r2SCAN+rVV10 run on AuBa2Sb2 in No. 12 finished: imaginary part of the dielectric constant due to interband transitions at 0.5 eV = 3.2, imaginary part of the dielectric constant due to interband transitions at 0.75 eV = 3.4, imaginary part of the dielectric constant due to interband transitions at 1 eV = 4.0, imaginary part of the dielectric constant due to interband transitions at 1.25 eV = 9.2, imaginary part of the dielectric constant due to interband transitions at 1.5 eV = 13, imaginary part of the dielectric constant due to interband transitions at 2 eV = 16
r2SCAN run on Pd4RhLa2Sb3 in No. 115 finished: imaginary part of the dielectric constant due to interband transitions at 3 eV = 10, imaginary part of the dielectric constant due to interband transitions at 5 eV = 7.6
r2SCAN run on W4Ta in No. 87 finished: imaginary part of the dielectric constant due to interband transitions at 0.5 eV = 31, imaginary part of the dielectric constant due to interband transitions at 0.75 eV = 27, imaginary part of the dielectric constant due to interband transitions at 1 eV = 34, imaginary part of the dielectric constant due to interband transitions at 1.25 eV = 31, imaginary part of the dielectric constant due to interband transitions at 1.5 eV = 28, imaginary part of the dielectric constant due to interband transitions at 2 eV = 23
r2SCAN run on GaAgMgY in No. 216 finished: imaginary part of the dielectric constant due to interband transitions at 0.5 eV = 12, imaginary part of the dielectric constant due to interband transitions at 0.75 eV = 13, imaginary part of the dielectric constant due to interband transitions at 1 eV = 22, imaginary part of the dielectric constant due to interband transitions at 1.25 eV = 28, imaginary part of the dielectric constant due to interband transitions at 1.5 eV = 24, imaginary part of the dielectric constant due to interband transitions at 2 eV = 17
r2SCAN run on BiInCu in No. 216 finished: imaginary part of the dielectric constant due to interband transitions at 3 eV = 7.4, imaginary part of the dielectric constant due to interband transitions at 5 eV = 5.4
r2SCAN run on Mn4Al13Si4 in F-43m finished: imaginary part of the dielectric constant due to interband transitions at 3 eV = 25, imaginary part of the dielectric constant due to interband transitions at 5 eV = 11
r2SCAN run on Hf2CS MAX phase in P63/mmc finished: imaginary part of the dielectric constant due to interband transitions at 3 eV = 8.8, imaginary part of the dielectric constant due to interband transitions at 5 eV = 6.8
r2SCAN run on SnAlAg4 in No. 123 finished: imaginary part of the dielectric constant due to interband transitions at 3 eV = 9.2, imaginary part of the dielectric constant due to interband transitions at 5 eV = 3.3
r2SCAN run on Ag7Au5 in Pmm2 finished: imaginary part of the dielectric constant due to interband transitions at 3 eV = 4.1, imaginary part of the dielectric constant due to interband transitions at 5 eV = 4.3
r2SCAN run on C15 Laves phase GdRu2 in Fd-3m finished: imaginary part of the dielectric constant due to interband transitions at 3 eV = 13, imaginary part of the dielectric constant due to interband transitions at 5 eV = 9.0
r2SCAN run on Ga4Ni6Ca in No. 187 finished: imaginary part of the dielectric constant due to interband transitions at 3 eV = 9.3, imaginary part of the dielectric constant due to interband transitions at 5 eV = 6.9
r2SCAN run on AgIrCa2 in No. 123 finished: imaginary part of the dielectric constant due to interband transitions at 3 eV = 4.9, imaginary part of the dielectric constant due to interband transitions at 5 eV = 5.7
r2SCAN run on PtSc6As2S3 in No. 12 finished: imaginary part of the dielectric constant due to interband transitions at 0.5 eV = 55, imaginary part of the dielectric constant due to interband transitions at 0.75 eV = 30, imaginary part of the dielectric constant due to interband transitions at 1 eV = 19, imaginary part of the dielectric constant due to interband transitions at 1.25 eV = 14, imaginary part of the dielectric constant due to interband transitions at 1.5 eV = 10, imaginary part of the dielectric constant due to interband transitions at 2 eV = 7.5
r2SCAN run on cubic perovskite YbCsF3 in No. 221 finished: imaginary part of the dielectric constant due to interband transitions at 0.5 eV = 0.15, imaginary part of the dielectric constant due to interband transitions at 0.75 eV = 0.11, imaginary part of the dielectric constant due to interband transitions at 1 eV = 0.11, imaginary part of the dielectric constant due to interband transitions at 1.25 eV = 0.22, imaginary part of the dielectric constant due to interband transitions at 1.5 eV = 0.19, imaginary part of the dielectric constant due to interband transitions at 2 eV = 1.4
r2SCAN run on Sc4YS5 in No. 71 finished: imaginary part of the dielectric constant due to interband transitions at 0.5 eV = 6.7, imaginary part of the dielectric constant due to interband transitions at 0.75 eV = 3.0, imaginary part of the dielectric constant due to interband transitions at 1 eV = 2.0, imaginary part of the dielectric constant due to interband transitions at 1.25 eV = 1.6, imaginary part of the dielectric constant due to interband transitions at 1.5 eV = 1.5, imaginary part of the dielectric constant due to interband transitions at 2 eV = 1.5
r2SCAN run on Pt3RhGe2 in No. 26 finished: imaginary part of the dielectric constant due to interband transitions at 3 eV = 16, imaginary part of the dielectric constant due to interband transitions at 5 eV = 8.6
r2SCAN run on Sn2Ag3La in No. 12 finished: imaginary part of the dielectric constant due to interband transitions at 3 eV = 14, imaginary part of the dielectric constant due to interband transitions at 5 eV = 6.2
r2SCAN run on GaPtRhHf in No. 119 finished: imaginary part of the dielectric constant due to interband transitions at 3 eV = 17, imaginary part of the dielectric constant due to interband transitions at 5 eV = 13
r2SCAN run on AlGa5In in No. 123 finished: imaginary part of the dielectric constant due to interband transitions at 3 eV = 7.9, imaginary part of the dielectric constant due to interband transitions at 5 eV = 1.5
r2SCAN run on Cd6MgLi in No. 187 finished: imaginary part of the dielectric constant due to interband transitions at 0.5 eV = 67, imaginary part of the dielectric constant due to interband transitions at 0.75 eV = 56, imaginary part of the dielectric constant due to interband transitions at 1 eV = 56, imaginary part of the dielectric constant due to interband transitions at 1.25 eV = 77, imaginary part of the dielectric constant due to interband transitions at 1.5 eV = 48, imaginary part of the dielectric constant due to interband transitions at 2 eV = 18
r2SCAN run on CuIr4Ti5 in No. 123 finished: imaginary part of the dielectric constant due to interband transitions at 0.5 eV = 77, imaginary part of the dielectric constant due to interband transitions at 0.75 eV = 47, imaginary part of the dielectric constant due to interband transitions at 1 eV = 28, imaginary part of the dielectric constant due to interband transitions at 1.25 eV = 24, imaginary part of the dielectric constant due to interband transitions at 1.5 eV = 15, imaginary part of the dielectric constant due to interband transitions at 2 eV = 12
r2SCAN run on Sn3ZnIr4La2 in No. 115 finished: imaginary part of the dielectric constant due to interband transitions at 0.5 eV = 42, imaginary part of the dielectric constant due to interband transitions at 0.75 eV = 35, imaginary part of the dielectric constant due to interband transitions at 1 eV = 22, imaginary part of the dielectric constant due to interband transitions at 1.25 eV = 26, imaginary part of the dielectric constant due to interband transitions at 1.5 eV = 24, imaginary part of the dielectric constant due to interband transitions at 2 eV = 20
r2SCAN run on SnBiSr2O6 in No. 14 finished: imaginary part of the dielectric constant due to interband transitions at 3 eV = 2.2, imaginary part of the dielectric constant due to interband transitions at 5 eV = 1.1
r2SCAN run on RuFeScP2 in No. 119 finished: imaginary part of the dielectric constant due to interband transitions at 3 eV = 13, imaginary part of the dielectric constant due to interband transitions at 5 eV = 11
r2SCAN run on IrV2Ti in No. 216 finished: imaginary part of the dielectric constant due to interband transitions at 3 eV = 20, imaginary part of the dielectric constant due to interband transitions at 5 eV = 12
r2SCAN run on BaRhSn2 in Cmcm finished: imaginary part of the dielectric constant due to interband transitions at 0.5 eV = 42, imaginary part of the dielectric constant due to interband transitions at 0.75 eV = 28, imaginary part of the dielectric constant due to interband transitions at 1 eV = 24, imaginary part of the dielectric constant due to interband transitions at 1.25 eV = 15, imaginary part of the dielectric constant due to interband transitions at 1.5 eV = 13, imaginary part of the dielectric constant due to interband transitions at 2 eV = 8.8
r2SCAN run on SnIn8 in No. 139 finished: imaginary part of the dielectric constant due to interband transitions at 0.5 eV = 99, imaginary part of the dielectric constant due to interband transitions at 0.75 eV = 44, imaginary part of the dielectric constant due to interband transitions at 1 eV = 44, imaginary part of the dielectric constant due to interband transitions at 1.25 eV = 48, imaginary part of the dielectric constant due to interband transitions at 1.5 eV = 35, imaginary part of the dielectric constant due to interband transitions at 2 eV = 16
r2SCAN+rVV10 run on SbAs2P in No. 6 finished: imaginary part of the dielectric constant due to interband transitions at 0.5 eV = 15, imaginary part of the dielectric constant due to interband transitions at 0.75 eV = 7.8, imaginary part of the dielectric constant due to interband transitions at 1 eV = 7.3, imaginary part of the dielectric constant due to interband transitions at 1.25 eV = 8.0, imaginary part of the dielectric constant due to interband transitions at 1.5 eV = 12, imaginary part of the dielectric constant due to interband transitions at 2 eV = 21
r2SCAN run on Ag2PtMg6 in No. 164 finished: imaginary part of the dielectric constant due to interband transitions at 3 eV = 5.3, imaginary part of the dielectric constant due to interband transitions at 5 eV = 2.1
r2SCAN run on Mg8Ag2Sn in C2/m finished: imaginary part of the dielectric constant due to interband transitions at 0.5 eV = 143, imaginary part of the dielectric constant due to interband transitions at 0.75 eV = 81, imaginary part of the dielectric constant due to interband transitions at 1 eV = 52, imaginary part of the dielectric constant due to interband transitions at 1.25 eV = 40, imaginary part of the dielectric constant due to interband transitions at 1.5 eV = 31, imaginary part of the dielectric constant due to interband transitions at 2 eV = 17
r2SCAN run on SrScIrO6 in P312 finished: imaginary part of the dielectric constant due to interband transitions at 0.5 eV = 11, imaginary part of the dielectric constant due to interband transitions at 0.75 eV = 0.57, imaginary part of the dielectric constant due to interband transitions at 1 eV = 0.00, imaginary part of the dielectric constant due to interband transitions at 1.25 eV = 0.27, imaginary part of the dielectric constant due to interband transitions at 1.5 eV = 2.6, imaginary part of the dielectric constant due to interband transitions at 2 eV = 6.6
r2SCAN run on CuYSrSi3 in No. 69 finished: imaginary part of the dielectric constant due to interband transitions at 3 eV = 14, imaginary part of the dielectric constant due to interband transitions at 5 eV = 8.7